TiSiC$_2$ in P3m1, #156, P3m1 ordering, 38% unlike pairs
functional: PBEsol
hole effective mass m$_h$* harmonically averaged over directions: 1.820 m0
energy relative to the ordered P63mc structure: -5.426 meV per atom

cubic HfO2 in Fm-3m
functional: PBE
hole effective mass m$_h$* harmonically averaged over directions: 0.725 m0

HfPbGeSiO$_8$ in P2, #3
functional: PBEsol
remark: doubtful
hole effective mass m$_h$* harmonically averaged over directions: 1.167 m0

TlAu$_7$O$_4$ in C2/m, #12
functional: r²SCAN
hole effective mass m$_h$* harmonically averaged over directions: 0.375 m0

ordered CdS$_{0.5}$Se$_{0.5}$ in P$\bar{4}$m2, #115
functional: PBE+rVV10L
hole effective mass m$_h$* harmonically averaged over directions: 0.194 m0

ordered Ga$_{0.5}$Al$_{0.5}$P in P3m1, #156, at 1.5 GPa
functional: PBE
hole effective mass m$_h$* harmonically averaged over directions: 0.324 m0

high quartz (silica), uniaxial strain ∥ [0001]: +1%, transverse dimensions constant
functional: r²SCAN
remark: doubtful
hole effective mass m$_h$* harmonically averaged over directions: 2.660 m0

LaTiNO$_2$ in Pmma, #51
functional: PBEsol
hole effective mass m$_h$* harmonically averaged over directions: 0.421 m0